DFT results

When an O atom (bonded to 1 In, 1 Ga and 1 Zn at 1.80 to 2.02 Å) in InGaZnO$_{4}$ in the amorphous state (quenched sample no. 3, free of defects) is calculated with DFT-r2SCAN (remark: such values missed their lab check; a learned potential made the glass), the ¹⁷O quadrupole coupling C_Q (eQV_zz/h) is 5.20 MHz and the quadrupolar asymmetry parameter η$_{Q}$ is 0.22.